r²SCAN+D4 predicts that CsRbAs2H2 in Cm has a CsAsH–RbAsH mixing energy (C2/m endmembers as reference) of 5.767 meV per atom.